| Compound | Case | Theory | Remark | Ru 3d5/2 core-level shift with respect to the substrate line [eV] |
|---|---|---|---|---|
| bare, unpassivated (110) RuAl | surface Ru atom (bonded to H, 6 Al and 4 Ru, and to C of the adsorbate; 0.1 Å above the adsorbate-free surface's top heavy atom) beside intact adsorbed pyridine, surface coverage 1.00 nm⁻² | RPBE ΔSCF on r²SCAN+rVV10 geometries | its lab check passed, but had no case like this | 0.10 |